ZnCu₂GeS₃Te (#1), P1-ordered, unlike-pair fraction 42% by r2SCAN → volume per atom 20.5 Å³/atom
PbInTe₂ (#123), lattice parameters set to InGeTe₂ values by LDA → density of states N(E) averaged over approximately E_F ± 0.2 eV 0.387 states/eV per atom, average Fermi velocity 6.265 10⁵ m/s
ThTeF2 (Pmmn) by rSCAN → volume per atom 19.4 Å³/atom
NbAlBa₂O₆ (#225) by vdW-DF2 → VRH shear modulus G 85.27 GPa, Young's modulus E in the Hill approximation 214.7 GPa, elastic stiffness constant C11 214.4 GPa, elastic stiffness constant C12 115.2 GPa, elastic stiffness constant C44 122.6 GPa
Tl₅Ir₂Ba (#71) by r2SCAN → volume per atom 26.2 Å³/atom
PtCo₄Mn (#10), +3% strain applied along the [100] axis by PBEsol+DMFT → long-time d-shell moment in the paramagnet (maximum over sites) 3.252 μB, max. d-shell μ_inst 3.489 μB
HgPbSe₂ (#62) by LDA (remark: doubtful: it includes the strain energy of another functional's geometry) → energy per atom referenced to the P3m1 structure -0.57 meV atom⁻¹
LaPbO2Br (I4mm) by PBEsol → calculated bandgap 2.82 eV